Compound  Space group  Case  experiment  Theory  Remark  Result
cubic Rb2NaGdCl6  #225  -  -  PBE+U  -  maximum spin magnetic moment on a single atom 6.850 μB
orthorhombic CsMnAuF6  #74  -  -  PBE+U  -  maximum spin magnetic moment on a single atom 3.630 μB
monoclinic CdMg2CoO4  #6  -  -  PBEsol  -  maximum spin magnetic moment on a single atom 2.509 μB
MnSe  Pmc21  -1% uniaxial strain along [100]  -  PBE  -  maximum spin magnetic moment on a single atom 4.427 μB
monoclinic Co2NiAs2O8  #14  -  -  PBE+U  -  maximum spin magnetic moment on a single atom 2.740 μB
triclinic V4Pb4O13  #1  -  -  r2SCAN  -  maximum spin magnetic moment on a single atom 0.940 μB
Ni3SeO6  R3  -  -  PBE0  -  maximum spin magnetic moment on a single atom 1.685 μB
trigonal MgFeNi3Al5  #156  -  -  PBE  -  maximum spin magnetic moment on a single atom 1.280 μB
BaSrMn2O6  P63/mmc  +3% biaxial strain in the (0001) plane, other dimensions held  -  PBEsol  not the ground state  maximum spin magnetic moment on a single atom 2.670 μB; ⟨σ∥⟩ (tension positive) 8.223 GPa
cubic Rb2MnF6  -  -  -  PBEsol  -  maximum spin magnetic moment on a single atom 2.699 μB
tetragonal LiFeHfO4  #119  -  -  PBE0  -  maximum spin magnetic moment on a single atom 4.157 μB
tetragonal EuVS4  #141  -  -  PBEsol  -  maximum spin magnetic moment on a single atom 6.273 μB
monoclinic CrAsP3  #15  -  -  PBE  -  maximum spin magnetic moment on a single atom 0.030 μB
tetragonal CdNi2F8  #97  -  -  PBE+U  -  maximum spin magnetic moment on a single atom 1.150 μB
monoclinic LiPbV2F9  #15  -  -  PBE+U  -  maximum spin magnetic moment on a single atom 1.900 μB
Sn2VS4Se2  -  sheet  -  PBE  -  maximum spin magnetic moment on a single atom 1.039 μB
tetragonal Cs4CuMnF8  #140  -  -  r2SCAN  -  maximum spin magnetic moment on a single atom 4.620 μB
FeGaSn  Cmce  -  -  PBE  -  maximum spin magnetic moment on a single atom 2.160 μB
cubic SrCaPbFeO6  #216  -  -  MS2  -  maximum spin magnetic moment on a single atom 2.804 μB
orthorhombic BaMnFeO4  #36  -  -  PBE+U  -  maximum spin magnetic moment on a single atom 4.160 μB
tetragonal Sr3Co2O5Cl2  #139  -0.75% uniaxial strain parallel to [110]  -  PBE+D3(BJ)  doubtful  maximum spin magnetic moment on a single atom 1.249 μB
MnTi2SnO6  R3  -  -  LDA  -  maximum spin magnetic moment on a single atom 4.453 μB
cubic SrPbCrNbO6  #216  -  -  PBE+U  -  maximum spin magnetic moment on a single atom 2.806 μB
cubic perovskite KNiF3  -  ε_biax = +3% in the (001) plane  unstrained KNiF3 (perovskite, Pm-3m): ordered moment 1.9 μB (for Ni, neutron diffraction)  PBEsol+U  -  maximum spin magnetic moment on a single atom 1.742 μB